Computed values

When RbPdF3 (space group Pm-3m) is calculated with HSE06, the highest magnetic moment on any atom is 1.38 μ_B and the saturation magnetization is 0.00 T.

When Ni9O8F2 (space group C2/m) is calculated with r²SCAN+U, the volume per atom is 9.7 Å^3/atom.

When CsOH·4H2O (space group P1) is calculated with PBE, the crystal density is 1.99 g/cm3, the E_hull (compound itself excluded from the hull) is 26 meV/atom and the cohesive energy of the solid is 3.55 eV per atom.

When LuYAg2Se4 (space group R-3m) is calculated with r²SCAN+rVV10, the volume per atom is 23.3 Å^3/atom.